First-principles data

Formula; Space group; Method; Conduction-band effective mass [m0]
CaCd2ZnO4; Imma; r2SCAN+rVV10; 0.21